{"formula": "CaSnSr", "sg": "Pnma", "case": "temperature: 600, doping: 18", "xc": "scattering in proportion to the density of states in r²SCAN with spin-orbit coupling", "n-type Seebeck coefficient S at 10¹⁸ cm⁻³ and 600 K (DOS-proportional scattering) [μV/K]": -390, "Seebeck coefficient at 600 K and a hole concentration of 10¹⁸ cm⁻³ with a scattering rate proportional to the density of states [μV/K]": 106}
{"formula": "AsBaFMn", "sg": "P4/nmm", "xc": "r²SCAN+rVV10", "splitting between the top two valence bands at the VBM [eV]": 0.00, "smallest vertical gap to the next band up among states near the conduction band edge [eV]": 0.00, "minimum splitting between the top two valence bands near the VBM [eV]": 0.00, "abs(Ec↑ − Ec↓) [eV]": 0.00, "abs(Ev↑ − Ev↓) [eV]": 0.00}
{"formula": "WRe2B", "sg": "Cmcm", "xc": "r2SCAN", "E_f [eV atom⁻¹]": -0.25}
{"formula": "CuIn3Tl", "sg": "P4/nmm", "xc": "r2SCAN", "E_f [eV atom⁻¹]": -0.02}